DFT results

| Crystal | Space group | System | Method | Remark | Result |
|---|---|---|---|---|---|
| interphase-boundary diffusion of B along the coincidence-matched Rh(111)/Ti(0001) interface | - | 16:13 coincidence cell, rotation angle 13.9°, Ti strained by 1.6% and 1.6% | RPBE | the same calculation in r2SCAN missed its lab check; an idealized interface | migration barrier of the interstitial B (along [-101]) 1.51 eV; migration barrier of the interstitial B (along [1-21]) 1.51 eV |
| baddeleyite-type hafnia | - | defect pair of a substitutional carbon impurity at the oxygen site and a substitutional titanium impurity at the hafnium site, charge +1, spin 1/2, on the O site with 3 Hf at a mean 2.08 Å, about C1 symmetry, nucleus: O with 3 Hf at 2.03 to 2.13 Å, 2.82 Å from the atom with the most spin | DD-PBE0 on HSE06 geometries | this charge is never the stable one | isotropic ¹⁷O hyperfine coupling a -17.1 MHz; axial ¹⁷O hyperfine coupling b (A∥ = a + 2b) -4.71 MHz; quadrupole coupling eQVzz/h of ¹⁷O 0.85 MHz; net spin on the atom (in its Voronoi cell) 0.034 electrons |
| zinc-blende InP | F-43m | B on In's site next to interstitial H, charge -1, atom: P with 3 In at 2.52 Å, 2.3 Å from the defect | r²SCAN ΔSCF | such values missed their lab check, which had only other elements; one k-point can split like atoms by about 0.3 eV | core-level P 2p binding-energy shift (relative to the perfect crystal) -0.83 eV; initial-state part of the P 2p shift (relative to the perfect crystal) -0.83 eV; final-state (screening) part of the P 2p shift (relative to the perfect crystal) 0.00 eV |
| vitreous Y2Si2O7 | - | reaction Si-O + NH3 → Si-NH2 + H-O of one molecule with one Si-O bond, for cleavage of one typical Si–O bond of length 1.64 Å, Si center bound to 4 O, departing O bound to 1 Si and 2 Y, angles at O of 121° and 128° to the bond | PBE0-D3(BJ) on r²SCAN+rVV10 geometries | a learned potential made the glass | calculated gap of the cell at Γ (before the molecule comes) 6.71 eV; calculated gap of the cell at Γ (with the molecule beside it, before it reacts) 6.61 eV; calculated gap of the cell at Γ (in the product) 6.57 eV |
| hexagonal La2O3 | P-3m1 | Al on La's site next to a vacancy of O, charge +2, at a 6-fold site of O, 4-fold site of O and a 4-fold site of O, C1 symmetry | DFT-r2SCAN | - | mean distance from Al to 4 O neighbours (for the defect's Al) 1.812 Å; net spin moment 0 μB |
| transition state of F penetration into the stepped Rh(211) surface | - | fluorine coverage 1.4 nm⁻², connecting the most favorable sites on the surface and at most 2.15 Å beneath it | rev-vdW-DF2 | the saddle leads to a state with a displaced host atom | vibrational frequency of F in the fixed host (lower of two modes across the path) 176 cm⁻¹; vibrational frequency of F in the fixed host (higher of two modes across the path) 311 cm⁻¹ |
| amorphous phase of In-Ga-Zn-O with 2:3:1 cation stoichiometry | - | Ga atom (bonded to 4 O; to 5 O without the defect; 3.82 Å from the defect) at an O vacancy (charge 0; the missing O was bonded to 1 In, 1 Ga and 2 Zn; nearest metals Ga at 1.3 Å, Zn at 1.8 Å, Zn at 1.9 Å, In at 2.4 Å and In at 3.3 Å) | LAK on r²SCAN geometries | such values missed their lab check; a learned potential made the glass | quadrupole coupling C_Q of ⁷¹Ga -5.2 MHz |
| Ni2Al3 | P-3m1 | C randomly substituted for Ni, Ni-site fraction 15%, overall site fraction 6.0/100 | DFT-PBEsol | many defects may have changed form on relaxing; a cell changed shape, which a film might not allow | shortest distance from C to the nearest C 3.06 Å; shortest distance from C to the nearest Ni 2.06 Å; shortest distance from C to the nearest Al 1.95 Å; shortest distance from Ni to the nearest Ni 2.55 Å; shortest distance from Ni to the nearest Al 2.29 Å; shortest distance from Al to the nearest Al 2.55 Å |
| BTO (BaTiO3) | P4mm | tetragonal perovskite, (010)[101] shear, other stresses relaxed | DFT-r2SCAN | in r2SCAN the structure is unstable, or nearly so, even before it's strained; the structure may change to another form before the highest stress | true shear stress (at 1.92% shear strain) 1.50 GPa; true shear stress (at 2.4% shear strain) 2.07 GPa; true shear stress (at 3.5% shear strain) 3.16 GPa; true shear stress (at 7% shear strain) 6.42 GPa; true shear stress (at 10.5% shear strain) 8.85 GPa; true shear stress (at 14% shear strain) 10.1 GPa |
| MoSi2 | I4/mmm | interstitial P, most stable site, P taken from PH3 with release of H2 | PBEsol on rescaled r²SCAN geometries | not checked against measurements | solution energy (without zero-point energy) 5.32 eV; solution energy (with zero-point energy from r2SCAN) 5.16 eV |
| cubic scandia | - | scandium vacancy, Sc site with 6 O ligands, mean bond length 2.12 Å, net spin moment 1 μB when the charge is 0 and 0 μB when it is -1 | DFT-HSE06 | one charge is never the lowest (negative U); such barriers missed their lab check, and real ones can be far lower | classical capture barrier from the configuration-coordinate curves (electron capture at charge 0) 0.82 eV; Marcus capture barrier (electron capture at charge 0) 0.77 eV; Marcus capture barrier (hole capture at charge -1) 0.04 eV |
| monoclinic gallium(III) oxide | - | substitutional lithium impurity at the gallium site, charge -1, spin 1/2, on the Ga site with 4 O at a mean 1.84 Å, about Cs symmetry, nucleus: Li with 4 O at 1.83 to 2.03 Å, part of the defect, 2.03 Å from the atom with the most spin | DFT-HSE06 | - | principal ⁷Li hyperfine value (smallest in size) 3.32 MHz; principal ⁷Li hyperfine value (middle in size) -5.49 MHz; principal ⁷Li hyperfine value (largest in size) -5.68 MHz |